With ωB97M-V/SMD//B3LYP-D4 with 12 explicit outer waters, we obtain for aqueous [V(H3SiO4)(H2O)5]²⁺ (octahedral, triplet, ligand bound by 1 O, protonated at O ×3; ligand, in any protonation state: silicate) a total IAO charge of the explicit outer hydration shell of 0.75 e.

Calculations on the aqueous [Pt(HSO4)(H2O)3]⁺ ion (square planar, singlet, ligand bound by 1 sulfuryl O, protonated at sulfuryl O; ligand, in any protonation state: sulfate) with ωB97M-V/SMD//B3LYP-D4 with 12 explicit outer waters yield a total IAO charge of the explicit outer hydration shell of 0.56 e.

Calculations on [Mo(C6H6O7)(OH)2(H2O)] in water (octahedral, triplet, ligand bound by 1 alcohol OH and 2 carboxyl O, protonated at carboxyl O and coordinated alcohol O; ligand, in any protonation state: citrate) with ωB97M-V/SMD//B3LYP-D4 with 12 explicit outer waters yield a total IAO charge of the explicit outer hydration shell of 0.23 e.

With ωB97M-V/SMD//B3LYP-D4 with 12 explicit outer waters, we obtain for [Ce(NO3)(H2O)7]²⁺ in aqueous solution (capped square antiprismatic, doublet, ligand bound by 2 O; ligand, in any protonation state: nitrate) a total IAO charge of the explicit outer hydration shell of 0.63 e.

Calculations on [Mo(C4H3O6)(OH)(H2O)2] in water (octahedral, triplet, ligand bound by 1 alcohol O and 2 carboxyl O, protonated at alcohol O; ligand, in any protonation state: L-tartrate) with ωB97M-V/SMD//B3LYP-D4 with 12 explicit outer waters yield a total IAO charge of the explicit outer hydration shell of 0.25 e.